DFT results

Ac2HfN2Se2 (I4/mmm, #139) by r²SCAN shifted to the HSE06 gap → refractive index at long wavelengths 2.69, electronic permittivity 7.22, refractive index at 589 nm 3.00, birefringence at long wavelengths 0.018, birefringence at 589 nm 0.184, onset of direct absorption at 1 per μm 2.11 eV
BaUHfS6 (P-31c, #163) by r²SCAN shifted to the HSE06 gap + SOC → refractive index at long wavelengths 2.49, electronic permittivity 6.18, refractive index at 589 nm 2.84, birefringence at long wavelengths 0.185, birefringence at 589 nm 0.303, onset of direct absorption at 1 per μm 2.17 eV
SrAl2Cl8 (P2/c, #13) by r²SCAN+rVV10 shifted to the HSE06 gap → refractive index at long wavelengths 1.66, electronic permittivity 2.75, refractive index at 589 nm 1.68, birefringence at long wavelengths 0.018, birefringence at 589 nm 0.019, Abbe number 51
Fr2RbTaPo4 (I-42m, #121) by r²SCAN+rVV10 shifted to the HSE06 gap → refractive index at long wavelengths 2.40, electronic permittivity 5.74, refractive index at 589 nm 2.90, birefringence at long wavelengths 0.027, birefringence at 589 nm 0.009, onset of direct absorption at 1 per μm 1.85 eV
PaPdGeH (P3m1) by r²SCAN shifted to the HSE06 gap → refractive index at long wavelengths 6.21, electronic permittivity 38.5, refractive index at 589 nm 3.66, birefringence at long wavelengths 1.195, birefringence at 589 nm 0.185, onset of direct absorption at 1 per μm 0.58 eV
RhI2Cl (C2/m) by r²SCAN+rVV10 shifted to the HSE06 gap → refractive index at long wavelengths 2.63, electronic permittivity 6.92, refractive index at 589 nm 3.04, birefringence at long wavelengths 0.413, birefringence at 589 nm 0.650, onset of direct absorption at 1 per μm 2.29 eV
Ni2Co3Te3O16 (Cm, #8) by r²SCAN+U shifted to the HSE06 gap → refractive index at long wavelengths 2.37, electronic permittivity 5.61, refractive index at 589 nm 2.77, birefringence at long wavelengths 0.285, birefringence at 589 nm 0.755, onset of direct absorption at 1 per μm 1.49 eV
Fr2KYbCl6 (Fm-3m) by r²SCAN+rVV10 shifted to the HSE06 gap → refractive index at long wavelengths 1.59, electronic permittivity 2.54, refractive index at 589 nm 1.61, Abbe number 52, onset of direct absorption at 1 per μm 3.90 eV, calculated onset above band gap 0.04 eV